DFT results

tetragonal lithium calcium palladium fluoride (LiCaPdF<sub>6</sub>) (P4<sub>2</sub>nm, tetragonal) by DFT (r2SCAN) -> magnetisation 0.099 T